{"compound": "C12H10Li2O6", "space_group": "C2/c", "method": "r2SCAN+rVV10", "phonon cut-off frequency ν_max [cm-1]": 3592, "ωLO,max at Γ [cm-1]": 3590, "⟨ωph⟩ [cm-1]": 1028, "Debye characteristic temperature from the first moment of the phonon spectrum [K]": 1973, "maximum phonon gap [cm-1]": 1479, "phonon zero-point energy EZP [meV/atom]": 191.3}